Simulation summary

formula, space group, system, theory, remark, result
TiNbRu₂ (110) surface, #123, thickness t = 4.3 Å, DFT-PBEsol, -, work function 4.40 eV
BaHgO2, R-3m, "(11-20) surface, 6.3 Å film", DFT-PBE, -, computed band gap E_g 1.98 eV
ordered W₀.₅Mo₀.₅S₂, #187, "neutral Mo vacancy, 24-atom supercell, referenced to the pure elements", PBE+D3(BJ), -, defect formation energy 6.92 eV
ordered PbTe₀.₂₅S₀.₂₅Se₀.₅ (110) surface, #99, thickness t = 6.1 Å, DFT-r2SCAN, doubtful: it includes the strain energy of another functional's geometry, E_surf 0.13 J m-2